Relaxed structures from a DFT study of Ta on Ga's site in GaAs (F-43m)

They can include metastable forms, forms that only their symmetry keeps from distorting, and reference structures, such as a clean host or a free molecule. Many lattices were held, and may come from another functional. Learned potentials proposed many of the starting structures, and made any amorphous part.

A supercell with the defect (108 As, 107 Ga and 1 Ta atoms, charge +1, net moment 1 μB), relaxed in HSE06:
216
Lattice="0 0 -17.0037 17.0042 0 0 0 -17.0043 0" pbc="T T T"
Ga 14.134 -14.139 -16.982
Ga 11.329 -11.329 -17
Ga 5.678 -5.677 -17
Ga 2.875 -2.868 -16.982
Ta 0.008 -0.006 -16.997
As 1.467 -15.565 -15.563
As 7.089 -15.586 -15.586
As 12.733 -15.581 -15.584
As 4.267 -12.742 -15.581
As 9.915 -12.749 -15.587
As 15.584 -12.741 -15.59
As 1.418 -9.916 -15.586
As 7.087 -9.916 -15.585
As 12.752 -9.917 -15.587
As 4.253 -7.087 -15.587
As 9.918 -7.088 -15.585
As 15.586 -7.088 -15.586
As 1.421 -4.262 -15.589
As 7.09 -4.255 -15.586
As 12.736 -4.262 -15.581
As 4.271 -1.422 -15.583
As 9.914 -1.417 -15.586
As 15.534 -1.437 -15.568
Ga 5.679 -14.17 -14.168
Ga 11.324 -14.16 -14.162
Ga 2.836 -11.331 -14.172
Ga 8.502 -11.332 -14.167
Ga 14.164 -11.328 -14.163
Ga 0 -8.502 -14.167
Ga 5.669 -8.503 -14.167
Ga 11.336 -8.502 -14.168
Ga 2.841 -5.676 -14.162
Ga 8.503 -5.673 -14.167
Ga 14.169 -5.673 -14.172
Ga 5.681 -2.844 -14.161
Ga 11.325 -2.835 -14.168
Ga 8.502 0 -14.166
Ga 14.129 -16.979 -14.137
Ga 16.973 -14.145 -14.146
Ga 0.029 -2.858 -14.148
Ga 2.876 -0.023 -14.134
As 1.422 -12.753 -12.752
As 7.086 -12.75 -12.75
As 12.751 -12.751 -12.752
As 4.251 -9.919 -12.752
As 9.92 -9.918 -12.752
As 15.587 -9.918 -12.752
As 1.417 -7.087 -12.751
As 7.085 -7.087 -12.752
As 12.754 -7.085 -12.752
As 4.253 -4.254 -12.751
As 9.917 -4.254 -12.75
As 15.582 -4.251 -12.752
As 4.269 -15.583 -12.74
As 9.915 -15.585 -12.75
As 15.584 -15.589 -12.742
As 1.42 -1.416 -12.742
As 7.089 -1.419 -12.75
As 12.736 -1.421 -12.742
Ga 11.326 -16.999 -11.327
Ga 2.836 -14.174 -11.331
Ga 8.501 -14.167 -11.332
Ga 14.165 -14.163 -11.329
Ga 5.668 -11.334 -11.334
Ga 11.334 -11.333 -11.333
Ga 17.001 -11.335 -11.334
Ga 2.835 -8.502 -11.333
Ga 8.502 -8.502 -11.334
Ga 14.169 -8.502 -11.334
Ga 0.003 -5.67 -11.334
Ga 5.67 -5.672 -11.333
Ga 11.336 -5.67 -11.334
Ga 2.84 -2.842 -11.328
Ga 8.503 -2.837 -11.332
Ga 14.168 -2.831 -11.331
Ga 0 -0.001 -11.325
Ga 5.679 -0.005 -11.326
As 1.417 -15.587 -9.917
As 7.087 -15.586 -9.915
As 12.752 -15.586 -9.918
As 4.25 -12.752 -9.92
As 9.919 -12.752 -9.918
As 15.587 -12.751 -9.917
As 1.417 -9.919 -9.92
As 7.085 -9.919 -9.919
As 12.753 -9.918 -9.918
As 4.251 -7.086 -9.918
As 9.919 -7.085 -9.919
As 15.587 -7.085 -9.919
As 1.417 -4.253 -9.917
As 7.084 -4.252 -9.918
As 12.753 -4.252 -9.92
As 4.252 -1.418 -9.918
As 9.917 -1.419 -9.916
As 15.586 -1.417 -9.917
Ga 0 -14.168 -8.502
Ga 5.669 -14.168 -8.502
Ga 11.336 -14.168 -8.502
Ga 2.835 -11.334 -8.502
Ga 8.502 -11.335 -8.502
Ga 14.169 -11.333 -8.501
Ga 0 -8.502 -8.502
Ga 5.67 -8.502 -8.502
Ga 11.335 -8.502 -8.502
Ga 2.835 -5.671 -8.501
Ga 8.502 -5.669 -8.502
Ga 14.169 -5.671 -8.503
Ga 0 -2.837 -8.502
Ga 5.668 -2.837 -8.502
Ga 11.336 -2.836 -8.503
Ga 2.837 0 -8.502
Ga 8.503 0 -8.502
Ga 14.167 0 -8.502
As 4.252 -15.586 -7.087
As 9.918 -15.586 -7.089
As 15.586 -15.587 -7.088
As 1.417 -12.751 -7.087
As 7.085 -12.752 -7.086
As 12.753 -12.752 -7.085
As 4.251 -9.918 -7.086
As 9.919 -9.919 -7.085
As 15.587 -9.919 -7.084
As 1.417 -7.084 -7.084
As 7.085 -7.085 -7.086
As 12.753 -7.086 -7.086
As 4.25 -4.252 -7.085
As 9.919 -4.252 -7.087
As 15.587 -4.253 -7.087
As 1.417 -1.417 -7.088
As 7.087 -1.419 -7.089
As 12.752 -1.417 -7.087
Ga 5.678 -16.999 -5.677
Ga 2.84 -14.163 -5.676
Ga 8.504 -14.167 -5.672
Ga 14.168 -14.173 -5.673
Ga 0.003 -11.335 -5.669
Ga 5.67 -11.333 -5.671
Ga 11.336 -11.334 -5.669
Ga 2.835 -8.502 -5.67
Ga 8.502 -8.502 -5.67
Ga 14.169 -8.502 -5.67
Ga 5.668 -5.67 -5.669
Ga 11.334 -5.671 -5.671
Ga 17.001 -5.67 -5.669
Ga 2.836 -2.831 -5.673
Ga 8.501 -2.837 -5.672
Ga 14.164 -2.841 -5.676
Ga 0 0 -5.679
Ga 11.327 -0.005 -5.677
As 1.42 -15.588 -4.262
As 7.089 -15.585 -4.255
As 12.738 -15.583 -4.262
As 4.253 -12.751 -4.253
As 9.918 -12.75 -4.254
As 15.582 -12.754 -4.251
As 1.416 -9.917 -4.253
As 7.085 -9.917 -4.253
As 12.753 -9.919 -4.252
As 4.25 -7.085 -4.252
As 9.919 -7.086 -4.253
As 15.587 -7.086 -4.253
As 1.422 -4.251 -4.252
As 7.086 -4.253 -4.254
As 12.751 -4.253 -4.253
As 4.267 -1.421 -4.264
As 9.915 -1.418 -4.255
As 15.583 -1.415 -4.263
Ga 2.875 -16.98 -2.868
Ga 0.03 -14.148 -2.856
Ga 16.972 -2.858 -2.858
Ga 14.131 -0.024 -2.866
Ga 5.681 -14.16 -2.843
Ga 11.326 -14.17 -2.836
Ga 2.84 -11.329 -2.841
Ga 8.504 -11.332 -2.837
Ga 14.169 -11.332 -2.832
Ga 0 -8.502 -2.836
Ga 5.669 -8.502 -2.836
Ga 11.336 -8.502 -2.836
Ga 2.836 -5.672 -2.832
Ga 8.5 -5.673 -2.837
Ga 14.164 -5.675 -2.841
Ga 5.679 -2.834 -2.836
Ga 11.323 -2.844 -2.844
Ga 8.502 0 -2.838
As 4.271 -15.582 -1.421
As 9.915 -15.586 -1.419
As 15.546 -15.577 -1.43
As 1.419 -12.742 -1.415
As 7.09 -12.749 -1.419
As 12.739 -12.744 -1.423
As 4.252 -9.918 -1.418
As 9.918 -9.916 -1.419
As 15.586 -9.916 -1.418
As 1.418 -7.088 -1.418
As 7.087 -7.089 -1.419
As 12.752 -7.086 -1.418
As 4.268 -4.262 -1.423
As 9.914 -4.255 -1.419
As 15.585 -4.263 -1.414
As 1.466 -1.438 -1.44
As 7.089 -1.418 -1.418
As 12.732 -1.422 -1.422
Ga 8.502 -14.167 -0.001
Ga 2.874 -14.137 -0.023
Ga 0 -11.324 0
Ga 5.678 -11.329 -0.005
Ga 2.838 -8.502 0
Ga 8.503 -8.503 0
Ga 14.168 -8.502 0
Ga 0.001 -5.681 0.001
Ga 11.327 -5.676 -0.005
Ga 14.129 -2.868 -0.024
Ga 8.502 -2.838 0
Ga 5.682 -0.001 0
Ga 11.323 0 0
